crystal & symmetry & system & functional & remark & result \\
\hline
HfSiO4 & I41/amd & N on O's site, net spin 1 μB at charge +2 and 0 μB at charge +1, in a metastable form at charge +2 & HISS & one charge is never the lowest (negative U); the same atoms are lower as another defect; the spin is unsure; such barriers missed their lab check, and real ones can be far lower & classical hole capture barrier at charge +1 from the configuration coordinate diagram 0.00 eV; Marcus barrier height for hole trapping at the defect with charge +1 0.00 eV \\
bare Ge(100) slab with p(2×2) dimer buckling & - & C atom (bonded to H and 2 C) of intact adsorbed hexafluoroacetylacetone (enol), adsorption density 0.78 nm⁻² & r2SCAN+rVV10 & - & d_C-H 1.08 Å; shortest C-C bond distance 1.34 Å; upper end of the C–C bond-length range 1.49 Å; z − z(top heavy atom of the adsorbate-free surface) 2.1 Å \\
amorphous gallium-zinc oxide (5:1 Ga:Zn) & - & O atom (bonded to 4 Ga; to 3 Ga without the defect; 3.95 Å from the defect) at an O vacancy holding one H (charge -1; as H on metal; the missing O was bonded to 3 Ga; nearest metals Ga at 1.9 Å, Ga at 2.0 Å, Ga at 2.5 Å, Ga at 2.9 Å and Zn at 3.0 Å) & DFT (r2SCAN) & not checked against measurements; a learned potential made the glass; metals trap two of the electrons; includes a lasting rearrangement of the glass; without the cell's charged background, about 0.2 eV higher per unit of positive charge; with the core hole its sign may differ & ΔE_B(O 1s, initial state) with respect to the pristine-film O average -0.28 eV; ΔE_B(O 1s, initial state) with respect to the same site in the defect-free cell -0.28 eV \\
Al7BN8 & Cm & interstitial Ti, an ordered alloy & DD-RSH-CAM & the guest may have taken a host atom's site & nearest-neighbour Ti–N distance, charge state +2 1.94 Å; nearest-neighbour Ti–N distance, charge state +1 2.06 Å \\